MgCdF4 [Cmmm], O substituting for F (4-fold site), under +1.5% of biaxial strain in the (010) plane ({110} on the underlying tetragonal axes), 6.25% O by HSE06@PBE (remark: doubtful) → calculated maximum bandgap in the neighbourhood of the Fermi energy 3.600 eV
TlCl [Cmcm] by HSE06@PBE → calculated maximum bandgap in the neighbourhood of the Fermi energy 3.120 eV, calculated electronic gap between occupied and empty levels 3.120 eV; vs expt.: TlCl (Pm-3m): band gap 3.22 eV (indirect)
BAl3P2As2 [P3m1, No. 156] by HSE06@PBE → calculated maximum bandgap in the neighbourhood of the Fermi energy 1.466 eV, calculated electronic gap between occupied and empty levels 1.466 eV
ordered Sc0.5Al0.5N [P3m1, No. 156], Si-for-Al substitution, doped with 25% silicon by r2SCAN meta-GGA → calculated maximum bandgap in the neighbourhood of the Fermi energy 2.753 eV, calculated electronic gap between occupied and empty levels 0.000 eV
WMo3S8 [Pmm2], neutral W-on-Mo antisite (site 1 of 3), 24-atom cell by HSE06@PBE → calculated maximum bandgap in the neighbourhood of the Fermi energy 1.371 eV, calculated electronic gap between occupied and empty levels 1.371 eV
KAlGeO4 [P31c], Si substituting for Al, 25% Si by DFT (PBE) (remark: doubtful: the moment doesn't fit the electron count, so bands are partly filled on this k-mesh) → calculated maximum bandgap in the neighbourhood of the Fermi energy 2.235 eV, calculated electronic gap between occupied and empty levels 0.000 eV
ScSi2TaO8 [I-4m2] by r2SCAN meta-GGA → calculated maximum bandgap in the neighbourhood of the Fermi energy 3.695 eV, calculated electronic gap between occupied and empty levels 3.695 eV
Sn3TiS8 [R-3m, No. 166], Al-for-Sn substitution, site fraction 1/6 by r2SCAN meta-GGA → calculated maximum bandgap in the neighbourhood of the Fermi energy 0.751 eV, calculated electronic gap between occupied and empty levels 0.000 eV